{"formula": "Mo(110)-(2×1)-O (0.5 ML, threefold hollow sites)", "case": "reaction [C6H6N]* + MoO2Cl2 → Cl* + [C6H6N]MoO2Cl at a full inhibitor layer of aniline (bound by aniline → C6H6N* + ½ H2; 3.9 per nm²), in-plane cell area 1.82 nm²", "xc": "r²SCAN+rVV10", "remark": "not checked against measurements; from a constrained structure, not a true saddle", "energy of the transition state with respect to the separated reactants [eV]": 0.92, "activation energy E_a referenced to the adsorbed state [eV]": 1.48}
{"formula": "bare Ru(0001)", "case": "reaction [C7H5O2]* + Ru(EtCp)2 → EtCp* + [C7H5O2]Ru(EtCp)* (Ru(EtCp)2 = bis(ethylcyclopentadienyl)ruthenium) at a full inhibitor layer of benzoic acid (bound by PhCOOH → C7H5O2* + ½ H2; 1.9 per nm²), 1.57 nm² cell", "xc": "optB88-vdW//r²SCAN+rVV10", "remark": "not checked against measurements; from a constrained structure, not a true saddle; its electronic state is in doubt", "energy of the transition state with respect to the separated reactants [eV]": 3.38, "activation energy E_a referenced to the adsorbed state [eV]": 4.50}
{"formula": "pristine W(110)", "case": "reaction Mo(MeCp)(CO)2(NO) → Mo(MeCp)(CO)2(NO)* (between the inhibitors; Mo(MeCp)(CO)2(NO) = dicarbonyl(methylcyclopentadienyl)(nitrosyl)molybdenum) at a full inhibitor layer of butanethiol (bound by BuSH → C4H9S* + ½ H2; 6.1 per nm²), less one molecule per cell,, in-plane cell area 1.48 nm²", "xc": "optB88-vdW//r²SCAN+rVV10", "remark": "not checked against measurements; the reference layer relaxed to a lower form; the top may be a constrained point on the way into the layer", "energy of the transition state with respect to the separated reactants [eV]": 0.69, "activation energy E_a referenced to the adsorbed state [eV]": 1.54}
{"formula": "non-crystalline SiO2 with 4.1 surface OH groups per square nanometer", "case": "reaction [C6H5O3P]H* + HfCl4 → [C6H5O3P]HfCl3* + HCl at a full inhibitor layer of phenylphosphonic acid (bound by PhPO3H2 + OH* → PC6H6O3* + H2O; 3.4 per nm²), less one molecule per cell,, in-plane cell area 1.45 nm²", "xc": "r²SCAN+rVV10", "remark": "not checked against measurements; from a constrained structure, not a true saddle; one patch of a glass that a learned potential made; the constraint may raise the top; the products lie above the transition state; the slab has a lower form", "energy of the transition state with respect to the separated reactants [eV]": -1.56}
{"formula": "surface-hydroxylated (-111)-oriented monoclinic HfO2 carrying 2.3 terminally bound and 2.3 bridged OH per nm²", "case": "reaction [C4H9S]* + HfCl4 → Cl* + [C4H9S]HfCl3* at a full inhibitor layer of butanethiol (bound by BuSH + OH* → C4H9S* + H2O; 3.8 per nm²), in-plane cell area 1.31 nm²", "xc": "r²SCAN+rVV10", "remark": "not checked against measurements; the top may be a constrained point on the way into the layer; the top of the way in, as none of the reaction's own was located", "energy of the transition state with respect to the separated reactants [eV]": -0.33}
{"formula": "amorphous WO3, OH coverage 4.1 nm⁻² (native WOx model)", "case": "reaction O-H* + HfCl4 → O-HfCl3* + HCl at a full inhibitor layer of trimethoxy(propyl)silane (bound by Si(nPr)(OMe)3 + H* → SiC5H13O2* + CH4O; 2.0 per nm²), in-plane cell area 1.46 nm²", "xc": "optB88-vdW//r²SCAN+rVV10", "remark": "not checked against measurements; a higher saddle may lie on the way; an unconfirmed saddle; one patch of a glass that a learned potential made", "energy of the transition state with respect to the separated reactants [eV]": 0.26, "activation energy E_a referenced to the adsorbed state [eV]": 1.27, "change in transition-state energy due to the inhibitor (inhibited − uninhibited, most favorable site on each) [eV]": 1.04}
{"formula": "bare (100) face of TiN", "case": "reaction [C4H9S]* + GaCl3 → Cl* + [C4H9S]GaCl2 at a full inhibitor layer of butanethiol (bound by BuSH → C4H9S* + ½ H2; 5.6 per nm²), less one molecule per cell,, in-plane cell area 1.78 nm²", "xc": "r²SCAN+rVV10", "remark": "not checked against measurements; from a constrained structure, not a true saddle; the reference layer relaxed to a lower form; the top may be a constrained point on the way into the layer", "energy of the transition state with respect to the separated reactants [eV]": 0.02}
{"formula": "non-crystalline Al2O3 with 7.2 surface OH groups per square nanometer", "case": "reaction Mo(CO)6 → Mo(CO)5* + CO at a full inhibitor layer of trimethoxy(phenyl)silane (bound by SiPh(OMe)3 + H* → SiC8H11O2* + CH4O; 1.8 per nm²), less one molecule per cell,, in-plane cell area 1.11 nm²", "xc": "rev-vdW-DF2//r²SCAN+rVV10", "remark": "not checked against measurements; one patch of a glass that a learned potential made; the slab has a lower form", "energy of the transition state with respect to the separated reactants [eV]": 0.56, "activation energy E_a referenced to the adsorbed state [eV]": 1.21, "energy of the adsorbed products relative to the separated reactants [eV]": 0.08, "reaction energy from the separated reactants to the separated products [eV]": 0.10}